Calculated properties

Si(110) with a single hydrogen atom chemisorbed on each first-layer silicon atom, etch step (*Si)(*SiH)2SiF + H2O(g) → (*SiH)2SiF(OH) + *SiH (H2O breaking the Si-Si back bond), in-plane cell area of 1.25 nm² / HSE06-D3(BJ)//r2SCAN+rVV10 with a ωB97M-V cluster correction (remark: not checked against measurements) / adsorption energy ΔE_ads of the unreacted species (more negative = more strongly bound): -0.20 eV / ΔE_rxn from isolated reactants to product: -0.61 eV
α-cristobalite SiO2(101) at a surface fluorine density of 4.9 nm⁻², ligand transfer F* + Si(CH3)3(NMe2) → NMe2* + SiF(CH3)3, which hands NMe2 to a top Si atom (originally bonded to 3 O and 1 F), cell area 1.63 nm² / HSE06-D3(BJ)//r2SCAN+rVV10 (remark: not checked against measurements) / adsorption energy E_ads prior to reaction, with negative values for exothermic adsorption: -0.49 eV / ΔEr from isolated reactants to desorbed products: -0.45 eV / reaction energy before product desorption, relative to the separated reactants: -0.89 eV / product desorption energy: 0.44 eV